Computed values

Compound  Space group  Case  Theory  ΔE relative to the Cm ordered structure (48% unlike pairs) [meV/atom]
Mg3Zn4O7  Cm  Cm order with 52% unlike pairs  rigid-ion Morse (force field)  -0.063